MgCdSeTe (No. 24) by PET-OMAD-S (machine-learned potential) => mean atomic volume 30.3 A^3/atom
BaLi3 (Pmmm) by r2SCAN meta-GGA => mean atomic volume 32.1 A^3/atom